Compound & Space group & System & Functional & Remark & Total magnetic moment per atom [Bohr magnetons per atom] \\
\hline
Pb₄FeTaO₈ & Cmmm, No. 65 & - & PBEsol & doubtful & 0.1 \\
KTlCrO₃ & Cmcm, No. 63 & - & r2SCAN & - & 0.0 \\
Tl2NiZrTe4 & I-42m & - & r2SCAN & - & 0.3 \\
MnCoNi₆ & P4/mmm, No. 123 & - & LDA & - & 1.0 \\
vanadium(IV) oxide & - & isolated sheet & PBEsol & doubtful & 0.3 \\
Fe₂CoNi & Pmmm, No. 47 & - & LDA & - & 1.6 \\
Cs₂RbFe₂F₉ & P6₃/mmc, No. 194 & - & r2SCAN & - & 0.7 \\
Mo₂AgTe₄ & Fd3̄m, No. 227 & - & revTPSS & - & 0.7 \\